compound	space group	theory	remark	result
MgCa3Si2	P21/m	r²SCAN+rVV10	-	calculated minimum direct energy gap 0.15 eV
CuCsF4	I4/mcm	HSE06 hybrid DFT	-	calculated minimum direct energy gap 3.25 eV
Mn3SmSb3	Cmcm	r2SCAN meta-GGA	4f moments left out	largest atom-resolved magnetic moment 4.22 μB; net magnetization 0.00 T; min(E_non-FM) − EFM -92 meV per magnetic atom
Pt2Ra2Na	R-3m	r2SCAN meta-GGA	-	enthalpy of formation -0.41 eV per atom
ZnCaSi	P-6m2	r2SCAN meta-GGA	-	ρ(300 K) 33.4 μΩ-cm
Th5BBi3	P63/mcm	PBEsol, at 300 K with vibrations	-	PBEsol volume at room temperature including vibrational effects 27.86 Å^3/atom
TiCoAl5	P4/mmm	DFT (PBEsol)	-	electron-phonon resistivity at room temperature along the direction of highest conductivity 10.77 μΩ-cm; resistivity anisotropy ρ_max/ρ_min 1.47; electron-phonon resistivity at 77 K in the Ziman approximation 1.16 μΩ-cm; temperature coefficient of the phonon-limited resistivity at room temperature 0.40 % per K; Drude scattering time τ at room temperature 19.9 fs; unscreened plasma energy ħω_p calculated with the PBEsol functional 4.52 eV
BiHF6	P21	r²SCAN+rVV10	-	highest ²⁰⁹Bi NQR frequency 114.4 MHz